Calculated properties

With PBEsol, we obtain for CsRbHfF<sub>6</sub> (No. 156) an energy of formation of -3.48 eV per atom.
With MS2, we obtain for Co4NiGe (P-6m2) a density of states within about 0.2 eV of the Fermi level of 0.841 states/eV per atom, a spin polarisation near the Fermi level of -49.27 % and a largest spin moment on one atom of 1.844 μB.